| Compound | System | Functional | Remark | Result |
|---|---|---|---|---|
| amorphous InGaZnO4 (cooled at 3 K/ps) | In atom (bonded to 6 O; 2.52 Å from the defect) at an O vacancy holding one H (charge -1; as H on metal; the missing O was bonded to 2 Ga and 1 Zn; nearest metals Ga at 1.6 Å, Zn at 1.7 Å, Ga at 2.1 Å, Ga at 3.1 Å and Zn at 3.5 Å) | LAK on r2SCAN geometries | such values missed their lab check, which had only other elements; a learned potential made the glass; it may ionize in a larger cell; metals trap two of the electrons, and in HSE06 such forms are almost never as stable as charge +1 | quadrupole coupling C_Q of ¹¹⁵In 257 MHz |
| the fifth intermediate in the aqueous cleavage of the Si-N bond of Si(NH2)2F-NHSiH3 (a cluster model of silicon nitride) by water (helped by HF) | 3 further explicit waters, etchant at 1 mol/L, associative path; at this point: adduct | ωB97M-V/SMD//B3LYP-D4 | - | Si-N Wiberg bond order (bond to the leaving group) 0.65; intrinsic atomic orbital charge on the central Si 1.80 e; intrinsic atomic orbital charge on the leaving N -1.19 e |